DFT results

- BaPtGe2 in R-3m, rhombohedral: vdW-DF3-opt1 calculated band gap 0.00 eV